Calculated properties

We ran r2SCAN on Ir2FeAl in P4/mmm and found that its Ir 5d orbital occupancy per atom is 8.2, its occupied Ir 5d band center relative to the Fermi level is -3.98 eV, its Fe 3d orbital occupancy per atom is 6.4, its occupied Fe 3d band center relative to the Fermi level is -4.44 eV, its Al 3p orbital occupancy per atom is 2.3 and its occupied Al 3p band center relative to the Fermi level is -5.43 eV.

When La2SnBi4 in I4/mmm is calculated with r²SCAN+rVV10, the La 5d orbital occupancy per atom is 2.1, the La 4f orbital occupancy per atom is 0.2, the occupied La 4f band center relative to the Fermi level is -1.16 eV, the Sn 5s orbital occupancy per atom is 1.6, the occupied Sn 5s band center relative to the Fermi level is -6.94 eV and the Sn 5p orbital occupancy per atom is 2.4.

We ran r2SCAN on Pd6SiBi2 in Immm and found that its Bi 6p orbital occupancy per atom is 3.1 and its occupied Bi 6p band center relative to the Fermi level is -3.72 eV.

When MgIr2Zn3Ge2 in P3m1 is calculated with r2SCAN, the Ge 4p orbital occupancy per atom is 3.3 and the occupied Ge 4p band center relative to the Fermi level is -4.11 eV.

We ran r2SCAN on Y8CuAl2 in No. 12 and found that its Y 4d orbital occupancy per atom is 2.1, its occupied Y 4d band center relative to the Fermi level is -1.21 eV, its Cu 3d orbital occupancy per atom is 9.7, its occupied Cu 3d band center relative to the Fermi level is -3.18 eV, its Al 3p orbital occupancy per atom is 2.5 and its occupied Al 3p band center relative to the Fermi level is -1.64 eV.

We ran r2SCAN on LaCoIrP2 in No. 119 and found that its Ir 5d orbital occupancy per atom is 7.8, its occupied Ir 5d band center relative to the Fermi level is -4.37 eV, its P 3p orbital occupancy per atom is 3.5 and its occupied P 3p band center relative to the Fermi level is -4.95 eV.

We ran r2SCAN on Zr2Pt2Ga in No. 15 and found that its Ga 4p orbital occupancy per atom is 2.6 and its occupied Ga 4p band center relative to the Fermi level is -3.13 eV.

When SrBiO(AsO4) in P-1 is calculated with r2SCAN, the Bi 6s orbital occupancy per atom is 1.7, the Bi 6s-band center vs. VBM (occupied states) is -7.88 eV, the Bi 6p orbital occupancy per atom is 1.4, the Bi 6p-band center vs. VBM (occupied states) is -3.23 eV, the As 4s orbital occupancy per atom is 0.5 and the As 4s-band center vs. VBM (occupied states) is -8.34 eV.

We ran r2SCAN on Na4Ag2AsP in Amm2 and found that its P 3p orbital occupancy per atom is 4.5 and its P 3p-band center vs. VBM (occupied states) is -1.53 eV.

When MgRuSn2 in No. 63 is calculated with r2SCAN, the Ru 4d orbital occupancy per atom is 7.7, the occupied Ru 4d band center relative to the Fermi level is -2.24 eV, the Sn 5s orbital occupancy per atom is 1.4, the occupied Sn 5s band center relative to the Fermi level is -7.80 eV, the Sn 5p orbital occupancy per atom is 2.9 and the occupied Sn 5p band center relative to the Fermi level is -3.56 eV.

When MgRh4B4 in No. 137 is calculated with r2SCAN, the Rh 4d orbital occupancy per atom is 8.2, the occupied Rh 4d band center relative to the Fermi level is -3.74 eV, the B 2p orbital occupancy per atom is 2.5 and the occupied B 2p band center relative to the Fermi level is -5.06 eV.

We ran r2SCAN on Mg4ZrZn5 in No. 123 and found that its Zr 4d orbital occupancy per atom is 3.7, its occupied Zr 4d band center relative to the Fermi level is -1.70 eV, its Zn 3d orbital occupancy per atom is 10 and its occupied Zn 3d band center relative to the Fermi level is -7.64 eV.

We ran r2SCAN on Zr6AuTe2 in P-62m and found that its Te 5p orbital occupancy per atom is 4.2 and its occupied Te 5p band center relative to the Fermi level is -5.22 eV.

We ran r2SCAN on La7Rh2Ge2 in No. 44 and found that its La 5d orbital occupancy per atom is 2.1, its occupied La 5d band center relative to the Fermi level is -1.79 eV, its La 4f orbital occupancy per atom is 0.2, its occupied La 4f band center relative to the Fermi level is -1.59 eV, its Rh 4d orbital occupancy per atom is 8.3 and its occupied Rh 4d band center relative to the Fermi level is -2.69 eV.

We ran r2SCAN on ScHf4NbSi4 in P4/m and found that its Si 3p orbital occupancy per atom is 3.0 and its occupied Si 3p band center relative to the Fermi level is -3.35 eV.

When Ag2CuF4 in I4/mmm is calculated with r²SCAN+U, the Ag 4d orbital occupancy per atom is 10, the Ag 4d-band center vs. VBM (occupied states) is -1.02 eV, the Cu 3d orbital occupancy per atom is 9.1, the Cu 3d-band center vs. VBM (occupied states) is -3.49 eV, the F 2p orbital occupancy per atom is 5.7 and the F 2p-band center vs. VBM (occupied states) is -3.81 eV.

We ran r2SCAN on HfPt6Sb in No. 123 and found that its Hf 5d orbital occupancy per atom is 2.8, its occupied Hf 5d band center relative to the Fermi level is -4.40 eV, its Pt 5d orbital occupancy per atom is 9.0, its occupied Pt 5d band center relative to the Fermi level is -3.89 eV, its Sb 5s orbital occupancy per atom is 1.7 and its occupied Sb 5s band center relative to the Fermi level is -10.72 eV.

We ran r²SCAN+rVV10 on Sr6AsN2I3 in C2/m and found that its As 4s orbital occupancy per atom is 1.7, its As 4s-band center vs. VBM (occupied states) is -8.64 eV, its As 4p orbital occupancy per atom is 5.0, its As 4p-band center vs. VBM (occupied states) is -0.52 eV, its N 2p orbital occupancy per atom is 4.8 and its N 2p-band center vs. VBM (occupied states) is -0.46 eV.

We ran r²SCAN+U on TlUF5 in No. 14 and found that its Tl 6s orbital occupancy per atom is 1.9, its Tl 6s-band center vs. VBM (occupied states) is -3.42 eV, its Tl 6p orbital occupancy per atom is 0.4, its Tl 6p-band center vs. VBM (occupied states) is -4.93 eV, its U 6d orbital occupancy per atom is 1.1 and its U 6d-band center vs. VBM (occupied states) is -5.79 eV.

We ran r2SCAN on La3NiZn in No. 12 and found that its Zn 3d orbital occupancy per atom is 9.9 and its occupied Zn 3d band center relative to the Fermi level is -6.99 eV.

We ran r2SCAN on CoZnAs in No. 129 and found that its As 4p orbital occupancy per atom is 4.1 and its occupied As 4p band center relative to the Fermi level is -4.48 eV.

We ran r2SCAN on LiLaZr2N4 in Cmcm and found that its La 5d orbital occupancy per atom is 1.4, its La 5d-band center vs. VBM (occupied states) is -2.40 eV, its La 4f orbital occupancy per atom is 0.2, its La 4f-band center vs. VBM (occupied states) is -1.48 eV, its Zr 4d orbital occupancy per atom is 2.1 and its Zr 4d-band center vs. VBM (occupied states) is -2.82 eV.

We ran r2SCAN on CoCu2 in No. 63 and found that its Co 3d orbital occupancy per atom is 7.8, its occupied Co 3d band center relative to the Fermi level is -2.70 eV, its Cu 3d orbital occupancy per atom is 9.8 and its occupied Cu 3d band center relative to the Fermi level is -3.09 eV.

We ran r2SCAN on Co2RuInC in No. 123 and found that its Co 3d orbital occupancy per atom is 7.7, its occupied Co 3d band center relative to the Fermi level is -2.31 eV, its Ru 4d orbital occupancy per atom is 7.2, its occupied Ru 4d band center relative to the Fermi level is -2.93 eV, its In 5s orbital occupancy per atom is 1.1 and its occupied In 5s band center relative to the Fermi level is -7.18 eV.